amorphous form of InGaZnO4, In atom (bonded to 5 O; 3.69 Å from the defect) at an O vacancy with one H 4.0 Å away (charge -1; as H on metal; the missing O was bonded to 1 In, 1 Ga and 1 Zn; the metals nearest to the vacant site are Ga at 1.4 Å, In at 1.7 Å, Zn at 2.2 Å, Zn at 3.3 Å and In at 3.5 Å) by r²SCAN (remark: not checked against measurements; a learned potential made the glass; metals trap two of the electrons, and in HSE06 such forms are almost never as stable as charge +1; without the cell's charged background, about 0.2 eV higher per unit of positive charge; with the core hole its sign may differ) => initial-state In 1s binding-energy shift (relative to its element's mean in the defect-free film) -0.21 eV, initial-state In 1s binding-energy shift (relative to the same atom without the defect) -0.11 eV
amorphous oxide of In and Zn in the atomic ratio 1:5, O atom (neighbours Zn at 1.91 Å (which has 4 O), Zn at 1.99 Å (5 O), In at 2.16 Å (6 O), In at 2.28 Å (5 O)), no defects, quench #5, broadening = 1 eV, energy calibrated to expt. ZnO peak by r2SCAN with a full core hole (remark: such values missed their lab check; a learned potential made the glass) => onset of the O K-edge absorption (where the cross-section reaches 0.25 Mb) 531.84 eV, centroid of the O K-edge absorption (over 528 to 548 eV) 538.72 eV, peak energy of the O K-edge absorption (1st of 3 peaks) 533.4 eV, peak energy of the O K-edge absorption (2nd of 3 peaks) 539.4 eV, peak energy of the O K-edge absorption (3rd of 3 peaks) 541.9 eV
β-Si3N4(0001) with 6.0 NH2 and 6.0 NH per nm², etch step (*N)2(*NH)SiF + HF(g) → (*N)2SiF2···*NH2 (HF adding across the Si-N back bond (to *NH); biaxially strained by -2%), 1.44 nm² cell by rev-vdW-DF2//r2SCAN+rVV10 (remark: r2SCAN+rVV10 missed its lab check on barriers; a lower path may exist) => activation barrier (from the adsorbed state) 1.47 eV
amorphous oxide of In and Ga in the atomic ratio 1:1, O atom (bonded to 3 In at 2.07 to 2.16 Å), non-defective cell, melt-quench realization 8 by r²SCAN (remark: such values missed their lab check; a learned potential made the glass; the sign means little, as η is near 1) => quadrupole coupling C_Q of ¹⁷O 2.93 MHz, field-gradient asymmetry η 1
clean rhodium (111) surface, ordered monolayer of the phosphonic acid C11H26NO3P (R-PO(OH)2 → RPO3H* + ½ H2, R = 11-aminoundecyl), grafting density 4.02 molecules/nm², 1 per simulation cell by rev-vdW-DF2 (remark: this kind of calculation missed its lab check; such changes were mostly too negative) => change in work function on coating -2.07 eV
Ir(MeCp)(cod) adsorbed on Ir(211) precovered with 1.1 (MeCp) per nm², 1.82 nm² cell, cod: 1,5-cyclooctadiene by optB88-vdW//rev-vdW-DF2 (remark: the same calculation in rev-vdW-DF2 missed its lab check on clean surfaces; an adsorbate's ring lies on the surface, and has nearly left its metal) => adsorption energy (negative if bound) -3.70 eV
the reaction SiH4* → SiH3* + H* on Si-terminated tetragonal WSi2(112) precovered with 4.0 N(CH3)2 per nm², 1.24 nm² cell by optB88-vdW//rev-vdW-DF2 (remark: not checked against measurements) => reaction energy (each species adsorbed separately) -0.64 eV
monoclinic hafnium dioxide, F replacing O next to Ba replacing Hf, charge -3, on the O site with 3 Hf at 2.04 to 2.14 Å, atom: Ba with 8 O at 2.37 to 3.33 Å and 1 F at 2.51 Å, part of the defect by r²SCAN => Bader charge of Ba (ground state) 1.49 e
polar orthorhombic (Pca21) HfO2 with Sr on 3.12% of the cation sites and compensating vacancies on 1.56% of the O sites, (001) film at +2% biaxial strain, one quasi-random Hf31SrO63 cell, uniform polarization reversal with oxygen crossing the cation planes, through Pbcm by HSE06 on r2SCAN+rVV10 geometries (remark: not checked against measurements) => switching barrier 199.7 meV per formula unit
h-BN [P63/mmc], B on N's site next to interstitial H, at the measured lattice, charge 0, spin 1/2, about Cs symmetry, nucleus: B with 2 N at 1.43 to 1.44 Å and 1 B at 1.59 Å, 1.59 Å from the atom with the most spin, mean of 2 alike by r2SCAN on HSE06 geometries (remark: in a test radical the isotropic part was over 25% off the all-electron value) => isotropic ¹¹B hyperfine coupling a -16.3 MHz, axial ¹¹B hyperfine coupling b (A∥ = a + 2b) 3.80 MHz
MoP (molybdenum monophosphide) [No. 187], Zn impurity, element-rich limits at μ_i = μ_i(pure element) or where a vacancy formation energy reaches zero, other compounds neglected by PBEsol on r2SCAN geometries (remark: the same calculation in r2SCAN missed its lab check) => equilibrium activation energy of diffusion by P vacancies, from its most stable site (Mo-rich) 3.63 eV, equilibrium activation energy of diffusion by P vacancies, from its most stable site (P-rich) 5.99 eV
amorphous oxide of Ga and Zn in the atomic ratio 5:1, Ga atom (bonded to 4 O; 3.51 Å from the defect) at an O vacancy holding one H (charge -1; as H on metal; the missing O was bonded to 2 Ga and 2 Zn; nearest metals Zn at 1.6 Å, Ga at 1.8 Å, Ga at 2.1 Å, Zn at 2.2 Å and Ga at 3.2 Å) by LAK on r2SCAN geometries (remark: such values missed their lab check; a learned potential made the glass; metals trap two of the electrons) => quadrupole coupling C_Q of ⁷¹Ga 15.6 MHz
BCl3 adsorbed on the clean InAs(110) surface, 0.64 intact molecules per nm² by r2SCAN+rVV10 (remark: this method missed its lab check) => adsorption energy (negative if bound) -1.10 eV
Si (elemental silicon), interstitial Na atom next to C at a substitutional site, overall spin moment 0 μB when the defect charge is +1, 1 μB when it is 0 by HISS (remark: one charge is never the lowest (negative U); the pair isn't bound at some charges; such values missed their lab check) => vertical photoionization energy (electron release from charge 0) 1.32 eV, vertical emission energy if radiative (hole capture at charge 0) 0.10 eV
the reaction MoH2Cp2* → MoH2(cyclo[CCHCHCHCH])(Cp)* + H* on Mo(110) precovered with 10.3 CO per nm², 1.75 nm² cell by harmonic transition-state theory on rev-vdW-DF2 (remark: this method missed its lab check on clean surfaces' barriers; the barrier may be far too high, as the path may not begin at the reactant's lowest pose; any barrier to entering the layer is left out; may be too fast, as any rise to the separated fragments isn't counted) => log10 of the reaction probability per collision from the gas (300 °C, if the layer doesn't block it) 0.0
GaSb [F-43m], in tension along [221], other stresses relaxed by r²SCAN => strain energy (at 15% tensile strain) 144.8 meV/atom, strain energy (at 17.5% tensile strain) 185.2 meV/atom, strain energy (at 20% tensile strain) 226.2 meV/atom, strain energy (at 21.2% tensile strain) 246.6 meV/atom, strain energy (at 22.5% tensile strain) 266.1 meV/atom
monoclinic zirconium oxide, interstitial H atom next to Ta replacing Zr, charge -1, spin 1/2, about C1 symmetry, nucleus: Ta with 1 H at 1.81 Å and 7 O at 2.07 to 2.32 Å, part of the defect and with the most spin by HSE06 (remark: transition-metal guests' couplings missed their lab check; the orbital term is left out, and may be large; the isotropic part lacks core polarization; in a test radical the isotropic part was over 25% off the all-electron value) => axial ¹⁸¹Ta hyperfine coupling b (A∥ = a + 2b) -67.2 MHz
P42/nmc Hf0.5Zr0.5O2 containing 3.12% uncompensated V_O per O site, epitaxially strained to the (111) plane of the polar phase at 0% biaxial strain, in its own lowest-energy orientation, single Hf16Zr16O62 SQS by HSE06 on r2SCAN+rVV10 geometries (remark: not checked against measurements) => highest filled level relative to the polar Pca21 film's (aligned at the anions) 0.52 eV, lowest empty level relative to the polar Pca21 film's (aligned at the anions) 0.08 eV
C (carbon) [No. 227], W substituting for C at the 90° Shockley partial, Burgers vector 1/6⟨112⟩, line along ⟨110⟩, glide plane (111), core structure: glide set, with the double-period reconstruction, one defect per 10.1 Å of line by HSE06 on r2SCAN geometries (remark: not checked against measurements) => transition level above the bulk valence band (+1/0, in the bulk) 1.29 eV, transition level above the bulk valence band (0/-1, in the bulk) 4.28 eV
α-aluminium oxide, Fe replacing Al, net charge: +1, number of unpaired electrons: 2 by r²SCAN => distance from Fe to O (the 4th to 5th nearest O) 1.92 Å, stretching force constant between Fe and O (the 4th to 5th nearest O) 6.9 eV/Å², distance from Fe to O (the 6th nearest O) 1.93 Å, stretching force constant between Fe and O (the 6th nearest O) 6.5 eV/Å²
RhSi on Si-terminated RhSi(011) (MnP prototype, b < a < c) by thermal ALD (pulse order: Rh(acac)3, SiH3CH3), doses: 10 Pa for 2 s then 100 Pa for 10 s, with 5 s purges, acac: acetylacetonate by a mean-field microkinetic model on rev-vdW-DF2 (worse than guessing on published processes) (remark: this model missed its lab check; growth from the precursor alone may be false; the model has no sink for the precursor's carbon, so any that stays limits growth; no growth of RhSi, with solid C favoured; that may be false, as this functional puts deposition too far uphill) => net Rh growth per cycle (100 °C) 0.00 atoms/nm², net Si growth per cycle (100 °C) 0.011 atoms/nm²
Si-O bond breaking by F⁻(aq) in SiO2 modeled as a Si(OSiH3)F2-OSiH3 cluster, no further explicit waters, etchant at 1 mol/L, associative path by r2SCAN-D4/SMD//B3LYP-D4 (remark: this method missed its lab check; with so few waters the separated reactants lie too high, so the etchant seems too reactive) => Gibbs energy of the reactant complex relative to the separated reactants (25 °C) 13.7 kJ/mol, Gibbs energy of the first transition state relative to the separated reactants (Si-F forms, 25 °C) 20.1 kJ/mol, Gibbs energy of the intermediate relative to the separated reactants (adduct, 25 °C) -98.1 kJ/mol, Gibbs energy of the product complex relative to the separated reactants (25 °C) 20.2 kJ/mol
hexagonal La2O3(0001), initially bare, with 1.7 O per nm² each replaced by 2 F, reaction O(surface) + F2(g) → 2 F(surface) + 1/2 O2(g), periodic surface cell, 1.20 nm² in area by HSE06//r2SCAN+rVV10 (remark: not checked against measurements) => mean reaction energy (from zero up to this coverage) -5.70 eV
monoclinic (P21/c) ZrO2 with Nd on 6.25% of the cation sites and compensating vacancies on 1.56% of the O sites, clamped to the polar phase's (001) plane at -2% biaxial strain, in its own lowest orientation, one quasi-random Zr30Nd2O63 cell by r²SCAN (remark: not checked against measurements) => energy relative to the polar Pca21 film -17.9 meV per formula unit
Ni2Si (dinickel silicide) [No. 62], P hopping between interstitial positions, relaxed state P sitting on a Si site, Si expelled, highest migration saddle along [010], P surrounded by 5 Ni and 2 Si, host Ni atoms moved off lattice positions by r²SCAN (remark: rough, from a coarse k-mesh) => relaxation volume 19.8 Å³
amorphous oxide of In and Zn in the atomic ratio 1:1, O atom (bonded to 1 In and 2 Zn; 1.90 Å from the defect) at interstitial H (charge +1; as a hydroxyl; nearest metals Zn at 2.3 Å, Zn at 2.3 Å, Zn at 2.6 Å, Zn at 2.9 Å and In at 3.0 Å) by LAK on r2SCAN geometries (remark: such values missed their lab check; a learned potential made the glass) => quadrupole coupling C_Q of ¹⁷O 4.01 MHz
HfZrO4 (hafnium zirconate) [No. 7], Sb replacing Hf, total spin moment of 0 μB in the -3 charge state and 1 μB in the -4 charge state, with a metastable structure in the -4 charge state by r²SCAN (remark: one charge is never the lowest (negative U); the same atoms are lower as another defect; one charge would lose its carrier to a band; the host itself traps this carrier about as well; this method missed its lab check) => transition level above valence band (-3/-4) 4.73 eV, transition level below conduction band (-3/-4) -0.27 eV
amorphous Ga-Zn oxide (Ga:Zn = 1:2), O atom (neighbours Ga at 1.83 Å (which has 4 O), Ga at 1.95 Å (5 O), Zn at 2.14 Å (4 O), Zn at 2.37 Å (5 O); 2.97 Å from the defect) at an O vacancy (charge +2; the missing O was bonded to 2 Ga and 1 Zn; nearest metals Zn at 2.8 Å, Ga at 2.9 Å, Ga at 3.0 Å, Zn at 3.0 Å and Ga at 3.3 Å), 1 eV broadening, energy scale calibrated to ZnO's measured peak by r2SCAN with a full core hole (remark: such values missed their lab check; a learned potential made the glass; includes a lasting rearrangement of the glass) => onset of the O K-edge absorption (where the cross-section reaches 0.25 Mb) 532.35 eV, centroid of the O K-edge absorption (over 528 to 548 eV) 538.49 eV, peak energy of the O K-edge absorption (1st of 3 peaks) 534.7 eV, peak energy of the O K-edge absorption (2nd of 3 peaks) 541.8 eV, peak energy of the O K-edge absorption (3rd of 3 peaks) 544.0 eV
first transition state in the aqueous cleavage of the Si-O bond of Si(OH)3-OC(O)CH3 (a cluster model of deposited SiO2) by HF with H3O⁺, 3 further explicit waters, etchant at 1 mol/L, its parts already together, associative path; at this point: Si-F forms and H transfer by ωB97M-V/SMD//B3LYP-D4 => Si-O Wiberg bond order (bond to the leaving group) 0.58, intrinsic atomic orbital charge on the central Si 1.93 e, intrinsic atomic orbital charge on the leaving O -0.68 e, Si-F Wiberg bond order (forming bond) 0.18
Hf2Si (dihafnium silicide) [No. 140], Si self-interstitial, most favourable hollow-site position identified, excluding dumbbell configurations by PBEsol + dilute-defect thermodynamics (remark: not checked against measurements) => effective (Arrhenius) formation energy at 300 °C (stoichiometric crystal) 4.51 eV, effective (Arrhenius) formation energy at 300 °C (0.2 at.% excess Hf) 6.81 eV, effective (Arrhenius) formation energy at 300 °C (0.2 at.% excess Si) 2.79 eV
amorphous In-Ga-Zn oxide (In:Ga:Zn = 3:2:1), In atom (with a share of the trapped electrons; neighbours O at 2.05, 2.09 and 2.23 Å; nearest metal Ga at 2.62 Å; 2.1 Å from the defect) at an O vacancy holding one H (charge -1; as H on metal; the missing O was bonded to 2 In, 1 Ga and 1 Zn; nearest metals Ga at 2.1 Å, In at 2.1 Å, Zn at 2.5 Å, In at 2.5 Å and In at 3.6 Å) by r²SCAN (remark: not checked against measurements; a learned potential made the glass; metals trap two of the electrons, and in HSE06 such forms are almost never as stable as charge +1; includes a lasting rearrangement of the glass; without the cell's charged background, about 0.2 eV higher per unit of positive charge; with the core hole its sign may differ) => initial-state In 1s binding-energy shift (relative to its element's mean in the defect-free film) 0.31 eV, initial-state In 1s binding-energy shift (relative to the same atom without the defect) 0.20 eV
the reaction SiH2I2* → SiH2I* + I* on Si-terminated CoSi2(111) precovered with 5.4 Co per nm², 1.12 nm² cell by harmonic transition-state theory on RPBE//rev-vdW-DF2 (remark: the saddle has no imaginary mode on a rigid slab; the barrier may be too low, as DFT didn't follow the whole path; an earlier saddle may be higher) => log10 of the backward rate constant in s⁻¹ (300 °C, per site at unit coverages) -0.3, log10 of the reaction probability per collision from the gas (300 °C) 0.0